Simulation summary

* HfAgSi2 in P4/nmm, #129: r2SCAN K0 129 GPa
* CSe2 in R-3c: TASK average electron effective mass 2.03 m_0
* NaAlTe2 in I-42d, #122: optPBE-vdW volume per atom 34.5 Å^3/atom
* LuVO3 in Pnma, at 15 GPa: PBEsol magnetic moment per atom 0.40 μ_B/atom
* HfZr2N in Cmc21, #36: r2SCAN volume per atom 17.9 Å^3/atom
* Ta3N5 in Cmcm, #63, +3% uniaxial strain along [100], other dimensions held: r2SCAN average electron effective mass 0.46 m_0
* RuNi2Cu3 in Pm, #6: HSE06 calculated energy band gap 0.00 eV
* Mg3Al2Se6 in R3: r2SCAN C13 23.63 GPa, C33 75.97 GPa, C44 16.44 GPa, isotropic Poisson ratio (VRH) 0.292, polycrystalline P-wave velocity 4.182 km/s, polycrystalline shear wave velocity 2.266 km/s
* Ag2AlGaS4 in I-4, #82: PET-MAD-S 1.6+D3(BJ) (machine-learned potential) formation enthalpy -0.82 eV atom⁻¹
* Zr2Co2Li in Immm, #71, -2% uniaxial strain along [010]: r2SCAN (remark: doubtful: the average over energy may be far from the value at the Fermi level itself, and can even change the other way) density of states within about 0.2 eV of the Fermi energy 0.790 states/eV per atom
* ZrTiVN3 in P3m1, #156: PET-OMat-S (machine-learned potential) softest optical mode frequency at q = 0 (negative if unstable) 139.2 1/cm
* BiTl2FeO6 in R3, #146: r2SCAN (remark: not the ground state) volume per atom 13.7 Å^3/atom